Simulation summary

Q: What does r2SCANh give for Mg$_{2}$CaSb$_{2}$ (P$\bar{3}$m1)?
A: The net magnetic moment μ is 0.00 μB per atom.

Task: estimate the r2SCAN+rVV10 result for Mg4Hg11TiSe16 (I-42m).
Answer: calculated band-gap energy 0.00 eV

Q: What does DD-r2SCANH with spin-orbit coupling give for Bi$_{2}$SrO$_{6}$ (P$\bar{3}$1m)?
A: The calculated band-gap energy is 3.74 eV.
Experimentally, it has an optical gap of 2.0 eV (diffuse reflectance).

Q: What does r2SCAN+rVV10 give for CaZrTeO6 (P312)?
A: The net magnetic moment μ is 0.00 μB per atom.